Simulation summary

Compound; Case; Theory; Result
the first intermediate in the aqueous cleavage of the Si-N bond of Si(NH2)2(OH)-NHSiH3 (a cluster model of silicon nitride) by water (helped by H3PO4); "3 further explicit waters, etchant at 1 mol/L, associative path; at this point: adduct"; ωB97M-V/SMD//B3LYP-D4; "Wiberg bond index of the Si–N bond to the leaving group 0.76; q_IAO(central Si) 1.76 e; IAO-derived partial atomic charge on the N being displaced -1.18 e"
fourth intermediate in the aqueous cleavage of the Si-N bond of Si(NH2)F2-NH2 (a cluster model of silicon nitride) by F⁻; "3 further explicit waters, etchant at 1 mol/L, associative path; at this point: adduct"; ωB97M-V/SMD//B3LYP-D4; "Wiberg bond index of the Si–N bond to the leaving group 0.39; q_IAO(central Si) 1.90 e; IAO-derived partial atomic charge on the N being displaced -0.76 e; Wiberg bond order of the new Si–O bond 0.56"